Computed values

crystal	symmetry	case	functional	result
triclinic LuYBa2O5	P1, no. 1	-	B3LYP+SOC	cell volume per atom 18.7 Å^3/atom
tetragonal Pd2ReTi3	P4/mmm, no. 123	at the lattice parameters of Ti3ReNi2	r²SCAN+rVV10	near-Fermi-level density of states (DOS, window half-width ≈ 0.2 eV) 0.893 states/eV per atom
orthorhombic V3WC4	Pmm2, no. 25	-	GGA-PBEsol	cell volume per atom 9.4 Å^3/atom
monoclinic GeSiCSn	Cc, no. 9	at p = 10 GPa	HSE	a-axis lattice constant 7.312 Å; b 7.311 Å; lattice constant c 6.000 Å; mass per unit volume 5.844 g/cm^3; mean nearest-neighbour distance 2.063 Å; min. Si–1NN distance 1.875 Å